Calculated properties

Crystal  Symmetry  System  Method  Calculated band gap [eV]
TiPdAu6  C2/m  +2% uniaxial strain along [100]  r2SCAN meta-GGA  0.00
Au2ZnSiS3Te  Cm, monoclinic  at the lattice parameters of Au2CdSiS3Te  HSE06 hybrid DFT  1.00
GeClBr  C2/m, monoclinic  at 6 GPa  HSE06 hybrid DFT  2.79
LiAg3  Pm-3m, cubic  -  HSE06 hybrid DFT  0.00